Computed values

When an isolated sheet of chromium(III) oxychloride (Pmmn) (1L) is calculated with vdW-DF-C09, the net spin moment is 1.00 μB/atom.
When Pt2PdNiSi4 (Pm) is calculated with DFT-PBEsol, the density of states N(E) averaged over approximately E_F ± 0.4 eV is 0.277 states/eV per atom, the Voigt–Reuss–Hill shear modulus is 82.17 GPa, the E_Hill is 215.1 GPa and the polycrystalline Poisson's ratio ν (Hill average) is 0.309.
When HfSiO4 (Cmmm) is calculated with DFT-PBE, the a is 6.388 Å, the b is 6.580 Å, the c-axis length is 2.974 Å, the crystallographic density D_x is 7.188 g cm⁻³, the mean distance to the closest neighbouring atom is 1.863 Å and the avg. distance from Hf to its 6 NNs is 2.074 Å. In the lab, HfSiO4 (zircon type (hafnon), I41/amd) shows a density of 6.95 g/cm³ (synthetic).
We ran HSEsol on the (11-20) surface of GaAlAsSb (P3m1) (8.4 Å film) and found that its computed band gap is 1.57 eV.
We ran HSE06@PBE on the (010) surface of auric oxide (Fdd2) (film thickness 12.8 Å) and found that its computed smallest direct gap is 1.351 eV.
We ran DFT-PBE on the (010) surface of lead sesquioxide (P21/c) (film thickness 5.8 Å) and found that its γ_surf is 0.40 J/m2.
We ran WC on BaSrCa2F8 (P2/m) (remark: doubtful: it includes the strain energy of another functional's geometry) and found that its formation enthalpy is -3.88 eV per atom.
We ran DFT-PBEsol on a neutral indium vacancy (site 3 of 5) in ordered InP0.6As0.4 (Cm) (30 atoms/cell) and found that its net spin magnetic moment per cell is 0.999 μB and its largest atomic spin magnetic moment is 0.116 μB.
We ran vdW-DF2 on the (11-20) surface of magnesium tin nitride (P3m1) (film thickness 6.9 Å) (remark: doubtful: it includes the strain energy of another functional's geometry) and found that its γ_surf is 1.29 J/m2.
When BiSb3Se2Te4 (Cm) is calculated with DFT-PBEsol, the shortest interatomic distance is 2.817 Å.
When a boron dopant on a carbon site (next to 1 Nb, 4 Ta and 1 Ti) in TiTa2NbC4 (Cmmm) (12.5% B substitution) is calculated with DFT (r2SCAN), the density of states N(E) averaged over approximately E_F ± 0.4 eV is 0.305 states/eV per atom.
When the (11-20) surface of gamma-MoC (P-6m2) (7.2 Å film) is calculated with DFT-PBE, the work function φ is 4.20 eV. Experiment gives MoC (phase not stated) a work function of 3.8 eV.
When ordered Al0.75In0.25P (P-43m) is calculated with DFT-PBEsol, the polycrystalline shear wave velocity is 3.674 km/s and the elastic Debye temperature θ_D is 437.9 K.
We ran PET-OMat-S (machine-learned potential) on α-titanium(III) chloride (remark: doubtful: it includes the strain energy of another functional's geometry) and found that its formation enthalpy is -1.79 eV per atom. As measured, it has a formation enthalpy of -691 kJ/mol (α, BiI3 type).
When Ti4NbN5 (Immm) is calculated with PW91 (remark: doubtful: it includes the strain energy of another functional's geometry), the formation enthalpy is -1.85 eV per atom.
We ran DFT-PBE on the (001) surface of rock-salt LiBr (Fm-3m) (13.8 Å film) and found that its γ_surf is 0.10 J/m2.
We ran PET-OMat-S+D3(BJ) (machine-learned potential) on Hf3S5Se (R3) (remark: without LO-TO splitting) and found that its top zone-centre optical mode is 323 1/cm.
When CuInSnO4 (Imma) is calculated with DFT (r2SCAN), the volume is 12.8 Å³/atom.
We ran GLLB-SC on a sheet of BN (P-6m2) (1 layer) (remark: doubtful) and found that its m_e* is 1.30 m₀.
When an iron dopant on a germanium site in ordered Ge0.5Si0.5O2 (Cmmm) (1 out of 4) is calculated with DFT-PBE, the a is 6.104 Å, the b is 6.173 Å, the c-axis length is 2.801 Å, the avg. dopant–NN distance (6 neighbors) is 1.886 Å and the relative change in volume per atom is -0.778 %.
We ran DFT-PBEsol on MgCdAl3GaO8 (R3m) and found that its m_e* is 0.31 m₀.
When the (001) surface of cubic Mo4GaS8 (film thickness 9.8 Å) is calculated with DFT-PBE, the mean distance to the closest neighbouring atom is 2.326 Å, the extent of the slab's atomic coordinates along the surface normal is 7.595 Å and the shortest interatomic distance is 2.279 Å.
We ran hybrid DFT (HSE06) on an isolated sheet of ordered GeTe0.25Se0.75 and found that its electron affinity χ is 3.27 eV.
When the (11-20) surface of In2GaAs2Sb (P3m1) (film thickness 8.6 Å) is calculated with DFT-PBEsol, the electron affinity χ is 3.97 eV.
We ran PBE+D3(BJ) on ordered Hf0.5Zr0.5S2 (C2/m) and found that its volume is 21.6 Å³/atom.
When the (010) surface of ordered Sn0.5Si0.5O2 (Cmmm) (film thickness 9.8 Å) is calculated with DFT-PBE, the mean distance to the closest neighbouring atom is 1.864 Å, the extent of the slab's atomic coordinates along the surface normal is 8.850 Å and the shortest interatomic distance is 1.737 Å.
We ran DFT (r2SCAN) on the (010) surface of InGaAlP3 (Cm) (film thickness 7.9 Å) and found that its mean distance to the closest neighbouring atom is 2.367 Å, its extent of the slab's atomic coordinates along the surface normal is 6.462 Å and its shortest interatomic distance is 2.314 Å.
When As substituting for P in BaMn2P2 (I4/mmm) (1 in 10) is calculated with DFT-PBEsol, the density of states N(E) averaged over approximately E_F ± 0.4 eV is 0.713 states/eV per atom, the spin polarization near the Fermi level is -33.61 %, the net spin magnetic moment per cell is 13.8 μB and the largest atomic spin magnetic moment is 1.404 μB.
When the (11-20) surface of Ga2AlPAs2 (P3m1) (4.0 Å film) is calculated with PBE0@PBE, the electron affinity χ is 3.03 eV.
When the (010) surface of Al2AsN (Cm) (film thickness 3.6 Å) is calculated with DFT-PBEsol, the γ_surf is 0.43 J/m2.
When a selenium dopant on a sulfur site (site 3 of 6) in PdZrWS6 (Cm) (1 out of 18) is calculated with PBE+D3(BJ), the a is 11.39 Å, the b is 3.264 Å, the c-axis length is 9.794 Å, the avg. dopant–NN distance (3 neighbors) is 2.625 Å and the relative change in volume per atom is 0.509 %.
We ran DFT-PBEsol on MnFe (Pm-3m) and found that its net spin moment is 1.47 μB/atom.